Au2HgO4 (I41/a) by MACE-MPA-0 (machine-learned potential) => bulk modulus 86 GPa
SbIn3S6 (#11) by PET-OMAD-S (machine-learned potential) => bulk modulus 29 GPa
ScZr2Co (#62) by MACE-MPA-0 (machine-learned potential) => bulk modulus 85 GPa
Ti4Co3Pd (#166) by GGA-PBEsol => bulk modulus 176 GPa
In2Ga4P3Sb3 (#156) by MACE-MPA-0+D3(BJ) (machine-learned potential) => bulk modulus 58 GPa
Ba2Au5As3 (#115) by PET-OMat-S (machine-learned potential) => bulk modulus 63 GPa
Fe4RhPd4 (I4/mmm) by PET-OMat-S (machine-learned potential) => bulk modulus 156 GPa
Au3Ag2Sn2 (#12) by GGA-PBEsol => bulk modulus 93 GPa
BaCaCuO3 (C2/m) by SevenNet-l3i5 (machine-learned potential) => bulk modulus 90 GPa
WPd2Ag (#123) by HSE06 hybrid DFT => bulk modulus 174 GPa
Rb3AuBr2 (#71) by HSE06 hybrid DFT => bulk modulus 11 GPa
CsKLiAlH6 (#216) by AM05 => bulk modulus 27 GPa